tetragonal Mn11Nb4V3 in P4/mmm by PBEsol -> bulk modulus 227 GPa
monoclinic FMg2Se4V in Pm by r2SCAN+rVV10 -> ρ_calc 4.67 g/cc, signed distance to the hull of all other phases (positive above) 112 meV atom⁻¹, energy of cohesion 4.03 eV/atom, DOS at EF 0.15 per eV per atom